Formula; Case; Theory; Remark; Result
chlorinated α-Al2O3(0001), with 5.1 terminal Cl and 5.1 bridging OH per nm²; "C atom (in C9H24HfN3; bonded to 3 H and N; one of 3 alike) of the adsorbed product of the step O-H* + Hf(NEtMe)4 → O-Hf(NEtMe)3* + HNEtMe, coverage 0.73 per nm²"; PBEsol ΔSCF on r²SCAN+rVV10 geometries; "its lab check passed, but had no case like this; the product may have lower forms"; C 1s core-level binding energy (CLBE, from the surface's pre-adsorption vacuum level, aligned to one measured peak) 291.99 eV
H-covered Ru(0001) (θ = 1 ML, fcc sites); "C atom (in C12H33HfN4, which has no bond to the surface; bonded to 3 H and C; one of 4 alike) of reacted Hf(NEtMe)4 (turned into C12H33HfN4 (with H from the slab, with no bond to the surface)), adsorption density 0.63 nm⁻²"; PBEsol ΔSCF on r²SCAN+rVV10 geometries; "its lab check passed, but had no case like this; other products may be lower; the hole is probably overscreened in this small cell"; C 1s binding energy (referenced to the Fermi level, calibrated to one measured line) 285.34 eV
(0001) face of beta-Si3N4 bearing 6.0 NH2 and 6.0 NH species per square nanometre; "C atom (in a molecule with no bond to the surface; bonded to H, 2 C and Hf; one of 8 alike) of intact adsorbed Hf(MeCp)2Me(OMe), adsorption density 0.67 nm⁻²"; HSE06 ΔSCF on r²SCAN+rVV10 geometries; its lab check passed, but had no case like this; C 1s core-level binding energy (CLBE, from the surface's pre-adsorption vacuum level, aligned to one measured peak) 288.90 eV
amorphous SiO2 with 2.1 OSiMe3 and 2.1 OH per nm²; "C atom (in C3H6O2; bonded to 2 O and C, and to C of the surface) of reacted EtCOOH (turned into C4H9O2 (with CH3 from the slab, on Si)), coverage 0.69 per nm²"; r²SCAN ΔSCF on r²SCAN+rVV10 geometries; "its lab check passed, but had no case like this; one small patch, and a learned potential made the glass; the surface is metastable, as it has a lower form; other products may be lower"; C 1s core-level binding energy (CLBE, from the surface's pre-adsorption vacuum level, aligned to one measured peak) 292.62 eV
clean AlN(10-10) surface; "C atom (in C6O5W; bonded to O and W, and to N of the surface) of reacted W(CO)6 (split into C6O5W (on Al and N) and O (on Al)), adsorption density 1.08 nm⁻²"; HSE06 ΔSCF on r²SCAN+rVV10 geometries; "its lab check passed, but had no case like this; other products may be lower; less sure, as electrons probably drifted into a level that the hole pulls down"; C 1s core-level binding energy (CLBE, from the surface's pre-adsorption vacuum level, aligned to one measured peak) 292.02 eV
monoclinic HfO2 with a fluorinated (001) face carrying bridging fluorine at an areal density of 7.6 nm⁻²; C atom (bonded to O and 2 C) of intact adsorbed hexafluoroacetylacetone (enol), adsorption density 0.95 nm⁻²; r²SCAN ΔSCF on r²SCAN+rVV10 geometries; "its lab check passed, but had no case like this; one of several forms of this termination; the surface is metastable, as it has a lower form; at best metastable, as a reacted form is lower"; C 1s core-level binding energy (CLBE, from the surface's pre-adsorption vacuum level, aligned to one measured peak) 292.33 eV
hydroxylated monoclinic ZrO2 (-111) facet with 4.5 μ-OH groups per nm²; "C atom (bonded to 2 H and 2 C; one of 2 alike) of intact adsorbed BuPO3H2, adsorption density 0.75 nm⁻²"; PBEsol ΔSCF on r²SCAN+rVV10 geometries; "its lab check passed, but had no case like this; at best metastable, as a reacted form is lower"; C 1s core-level binding energy (CLBE, from the surface's pre-adsorption vacuum level, aligned to one measured peak) 290.13 eV
hydroxylated anatase TiO2(001), with 4.7 terminal OH per nm²; "C atom (in C4H13N2Si; bonded to 3 H and N; 4.1 Å above the adsorbate-free surface's top heavy atom; one of 3 alike) of the adsorbed product of the step O-H* + SiH(NMe2)3 → O-SiH(NMe2)2* + HNMe2, coverage 0.78 per nm²"; PBEsol ΔSCF on r²SCAN+rVV10 geometries; "its lab check passed, but had no case like this; the real surface's full reconstruction is left out; the product may have lower forms"; C 1s core-level binding energy (CLBE, from the surface's pre-adsorption vacuum level, aligned to one measured peak) 291.40 eV